First-principles data

Crystal	Case	Method	Remark	Result
methylated amorphous SiO2 (a model of SiOCH), with 2.8 Si-CH3 and 1.4 OH per nm²	pentakis(dimethylamido)tantalum adsorbed on a full inhibitor layer of (dimethylamino)trimethylsilane (bound by SiMe3(NMe2) + H* → SiC3H9* + C2H7N; 0.7 per nm²), 1.45 nm² cell	transition-state theory on optB88-vdW//r2SCAN+rVV10	not checked against measurements; one patch of a glass that a learned potential made; the slab may have a lower form; with estimated vibrations	base-10 logarithm of the rate constant for desorption of the intact molecule in s⁻¹ at 150 °C 7.7; base-10 logarithm of the rate constant for desorption of the intact molecule in s⁻¹ at 250 °C 10.0; base-10 logarithm of the rate constant for desorption of the intact molecule in s⁻¹ at 350 °C 11.5
Mo(PF3)(a) → Mo(a) + PF3(a) on the (110) face of molybdenum	-	optB88-vdW//rev-vdW-DF2	this method puts whole depositions too far uphill	ΔrE for separately adsorbed species 0.24 eV
Rh(cyclo[CH2CH2CHCHCH2CHCHCH])(EtCp) adsorbed on Rh(111)	-	RPBE//rev-vdW-DF2	the same calculation in rev-vdW-DF2 missed its lab check	formation energy w.r.t. Rh(s) + CH4(g) + H2(g) 17.85 eV
a free-standing (011) film of 8 cation layers cut from monoclinic (P21/c) ZrO2	with 1 NH3 taken up on each face per 38 Å² cell	PBEsol on r2SCAN+rVV10 geometries	not checked against measurements	E_surf (mean of both faces, relative to the crystal and free NH3 at 0 K) 0.86 J/m2; E_form from bulk monoclinic P21/c and free molecular NH3 at 0 K 255.8 meV per cation; binding energy per adsorbed NH3 relative to the pristine film (negative for favorable binding) -1.482 eV
baddeleyite-type hafnia	magnesium-on-hafnium substitution (Mg(Hf)), charge -2, C1 symmetry	r2SCAN	-	average Mg–O bond length over 2 bonds to the defect Mg 2.045 Å; net spin magnetic moment 0 μ_B
SnCl4 adsorbate on a fluorinated α-Al2O3(0001) slab, 15.3 bridging F atoms/nm²	coverage 0.73 per nm², intact	r2SCAN+rVV10	not checked against measurements	ΔE_ads (negative means binding) -0.36 eV
polar orthorhombic (Pca21) HfO2 with Si on 6.25% of the cation sites	stress-free, one quasi-random Hf30Si2O64 cell	r2SCAN	not checked against measurements; uncertain, as one strain is very soft	Hill-averaged bulk modulus 176 GPa; Hill average of the shear modulus, μH 82 GPa
one K atom on free-standing monolayer 1T-TiS2 with two S vacancies, one in each face and as close as they can be	-	HSE06+rVV10 on r2SCAN+rVV10 geometries	not checked against measurements; the empty opening is metastable	through-plane migration barrier across the sheet from the landing site 2.34 eV
single Ag atom adsorbed on graphene	unreacted with the surface	r2SCAN+rVV10	this method missed its lab check	atomic binding energy to the surface, referenced to the atom in vacuum (positive if bound) 0.27 eV
Si(100)-(2×1):H, one H per surface dimer atom	reaction Si-H* + HfBr4 → Si-HfBr3* + HBr (ligand exchange on a hydrogen-ended surface), 1.18 nm² cell	transition-state theory on r2SCAN+rVV10	not checked against measurements; the products lie above the transition state	lg(r/s⁻¹) per free surface site, gas → TS, 1 Torr, 100 °C -16.2; lg(r/s⁻¹) per free surface site, gas → TS, 1 Torr, 200 °C -12.5; lg(r/s⁻¹) per free surface site, gas → TS, 1 Torr, 300 °C -10.0; lg(r/s⁻¹) per free surface site, gas → TS, 1 Torr, 400 °C -8.3; log10 of the rate coefficient in s⁻¹ for crossing the barrier out of the adsorbed state at 100 °C -9.2; log10 of the rate coefficient in s⁻¹ for crossing the barrier out of the adsorbed state at 200 °C -4.4
the reaction NO* → N* + O* on Si-terminated PtSi(011) (axes b < a < c)	-	RPBE//rev-vdW-DF2	not checked against measurements; the surface itself rearranges	ΔrE for separately adsorbed species -1.65 eV
wurtzite AlN with 16.7% Lu on the cation sublattice	(0001) film at +2% biaxial strain, one quasi-random Al40Lu8N48 cell	LDA	not checked against measurements	lattice constant a 3.252 Å; c-axis lattice parameter 4.908 Å
S_Se in free-standing puckered monolayer SnSe	-	dielectric-dependent range-separated hybrid r2SCAN	-	lowest-energy charge state for a mid-gap Fermi level 0.00 e; only stable defect charge 0.00 e
Ir(111) with a quarter monolayer of O adsorbed at fcc hollows in a (2×2) pattern	surface Ir atom (bonded to 9 Ir, and to C of the adsorbate; 1.1 Å below the adsorbate-free surface's top heavy atom) beside reacted COS (split into CO (on Ir) and S (on Ir)), coverage 0.98 per nm²	r2SCAN ΔSCF on r2SCAN+rVV10 geometries	its lab check passed, but had no case like this; other products may be lower	Ir 4f7/2 BE (vs. EF, one-point calibration to experiment) 60.92 eV; ΔBE(Ir 4f7/2) vs. the substrate peak 0.11 eV; Ir 4f7/2 CLS in the initial-state approximation, relative to the substrate peak -0.25 eV; final-state relaxation term in BE(Ir 4f7/2) − BE(substrate Ir 4f7/2) 0.36 eV
the gas-phase dissociation RhCp(CNMe)⁺ → RhCp⁺ + CNMe	CNMe: methyl isocyanide	ωB97M-V//ωB97X-D3(BJ)	not checked against measurements	0 K dissociation energy 2.45 eV
a-InGaZnO (In:Ga:Zn = 1:2:1)	O atom (bonded to 1 In and 2 Ga; to 2 In and 2 Ga without the defect; 3.24 Å from the defect) at an O vacancy holding one H (charge +1; as H on metal; the missing O was bonded to 2 In and 1 Ga; nearest metals In at 2.0 Å, In at 2.1 Å, Ga at 3.0 Å, In at 3.3 Å and Zn at 3.3 Å)	r2SCAN	not checked against measurements; a learned potential made the glass; without the cell's charged background, about 0.2 eV higher per unit of positive charge; with the core hole its sign may differ	initial-state chemical shift of the O 1s binding energy from its mean in the defect-free film 0.29 eV; ΔEB(O 1s, initial state) with respect to the same site in the defect-free cell -0.40 eV
initially bare Ni(111), after adsorbing 9.6 H per nm²	removal of one surface atom as Ni(g), 0.62 nm² cell	RPBE//r2SCAN+rVV10	not checked against measurements; an upper bound; its electronic state is in doubt	removal energy at the easiest site found, with any ligands taken from the surface 5.30 eV
a-InGaZnO (In:Ga:Zn = 4:2:3)	O atom (bonded to 2 In and 1 Zn; 3.17 Å from the defect) at interstitial H (charge +1; as a hydroxyl; nearest metals Zn at 2.4 Å, In at 2.4 Å, In at 2.7 Å, In at 2.8 Å and In at 3.0 Å)	r2SCAN	not checked against measurements; a learned potential made the glass; without the cell's charged background, about 0.2 eV higher per unit of positive charge; with the core hole its sign may differ	initial-state chemical shift of the O 1s binding energy from its mean in the defect-free film -0.45 eV; ΔEB(O 1s, initial state) with respect to the same site in the defect-free cell 0.18 eV
a-InGaZnO (In:Ga:Zn = 5:1:6)	O atom (bonded to 2 In and 1 Zn; 3.26 Å from the defect) at interstitial H (charge -1; as H on metal; nearest metals Zn at 1.6 Å, In at 2.0 Å, Zn at 3.0 Å, Ga at 3.1 Å and Zn at 3.2 Å)	HSE06 on r2SCAN geometries	such values missed their lab check; a learned potential made the glass; usually not the lowest form at this charge	C_Q(¹⁷O) 4.05 MHz
the reaction SiI4* → SiI3* + I* on Si-terminated TiSi(210) (axes b < c < a)	-	harmonic transition-state theory on rev-vdW-DF2	this method missed its lab check on barriers; an adsorbate has partly split; it probably has a faster way to split	log10 of the forward rate constant in s⁻¹ at 200 °C 11.4; log10 of the forward rate constant in s⁻¹ at 300 °C 11.5; log10 of the forward rate constant in s⁻¹ at 400 °C 11.6; log10 of the reverse reaction rate per site in s⁻¹ at unit coverages and 300 °C 9.3
the gas-phase reaction MoO2F2 + NH3 → MoO2F(NH2) + HF	-	transition-state theory on ωB97M(2)//PBE0-D3(BJ)	not checked against measurements; the saddle lies below the separated products; the barrier from the reactants' complex may be much higher	log10 of the effective first-order rate constant in s⁻¹ for 100 Pa of coreactant at 200 °C -2.1; log10 of the effective first-order rate constant in s⁻¹ for 100 Pa of coreactant at 300 °C -1.2; log10 of the effective first-order rate constant in s⁻¹ for 100 Pa of coreactant at 400 °C -0.6
reaction [SiO2(OH)2]²⁻ + C2H2O4 ⇌ [Si(C2O4)(OH)4]²⁻ in aqueous solution	ligand, in any protonation state: oxalate	ωB97M-V/SMD//B3LYP-D4 with no outer waters	not checked against measurements, and ωB97M-V/SMD's mean absolute error on binding constants is 8.1 log units	log10(Keq) at T = 25 °C 22.2; standard Gibbs free energy change for the reaction at 25 °C -126.7 kJ/mol
gaseous AlPhCl	name: chloro(phenyl)aluminium	PBE0-D3(BJ)//ωB97X-D3(BJ)	not checked against measurements	IP_vert 7.74 eV; AIE 6.86 eV; EA (vertical) 1.21 eV; EA_adiab 1.66 eV; vertical detachment energy of the anion 2.06 eV
pseudomorphic Ir/Rh(110)	1 monolayer	r2SCAN+rVV10	the slab's magnetism may be an artefact	work function, φ 5.03 eV; d_min between first-ML atoms and substrate Rh 2.58 Å; first-layer Bader charge per atom -0.11 e; size of the outermost atomic layer's Hirshfeld spin moment, per atom 0.51 μ_B; surface d-band center vs. EF, top layer -2.19 eV